DFT results

Compound	Symmetry	Case	Theory	Result
RuLaN	No. 131	-	r²SCAN	volume 18.1 Å3/atom
GaCsO2	No. 122	temperature: 300	Boltzmann equation in PET-MAD, on a structure that the potential relaxed and DFT didn't	mean lattice thermal conductivity κ_L at 300 K (BTE, machine learning potential) 1.49 W/mK; κ_L along the highest-κ_L direction (BTE, MLIP, 300 K) 1.68 W/mK; MLIP-BTE phonon thermal conductivity at 300 K, minimised over all directions 1.13 W/mK; κ_ph anisotropy ratio (max/min, 300 K, MLFF + BTE) 1.49; average isotopically pure lattice thermal conductivity at 300 K (BTE, machine-learning potential) 1.49 W/mK; average phonon linewidth-to-frequency ratio at 300 K from the Boltzmann transport equation with a machine-learned interatomic potential 7.1 %